At the GGA-PBEsol level, KRbTl2O2 in Cm, no. 8 (under biaxial strain of -0.8% in the (010) plane) shows a volume of 23.8 Å³/atom.
At the WC level, Ge2Si in I-4m2, no. 119 shows a volume of 21.9 Å³/atom.
At the vdW-DF-cx level, Ag10PtAu in Fmmm shows a volume of 16.9 Å³/atom.
According to MACE-MPA-0 (machine-learned potential), Sc3InN4 in P4/mmm (+1% uniaxial strain along [001]) has a volume of 12.0 Å³/atom.
At the HISS level, NbWRu6Si4 in I4/mmm (at 6 GPa) shows a volume of 12.7 Å³/atom.
According to GFN1-xTB (tight binding), In5ScN6 in P31m, no. 157 has a volume of 14.6 Å³/atom.
At the r²SCAN level, ZnAlBiS in R3m, no. 160 shows a volume of 25.9 Å³/atom.
According to HSE, SrMoF6 in P312, no. 149 has a volume of 17.3 Å³/atom.
According to PET-OMat-S (machine-learned potential), Ag2SnSeTe2 in Cmc2_1, no. 36 has a volume of 32.4 Å³/atom.
At the SOGGA level, strontium fluorotitanate in R-3m, no. 166 (under biaxial strain of -1.5% in the (0001) plane) shows a volume of 12.6 Å³/atom.
According to r²SCAN, TiAl5Mo3Ni3 in Cmm2, no. 35 has a volume of 13.6 Å³/atom.
At the GGA-PBEsol level, TaNb3Au in Cm, no. 8 shows a volume of 17.5 Å³/atom.